We ran r2SCAN+rVV10 on a Cl atom (bonded to Hf; one of 2 alike) of intact adsorbed HfCl4 on (-111) face of monoclinic-phase HfO2 hydroxylated to 2.3 terminal and 2.3 bridging OH nm⁻² with 2.3 coadsorbed H2O nm⁻² (adsorbed at an areal density of 0.76/nm²) (remark: a bond of the surface opens) and found that its Cl-Hf bond distance is 2.37 angstrom and its height above the topmost non-hydrogen atom of the adsorbate-free surface is 2.9 angstrom.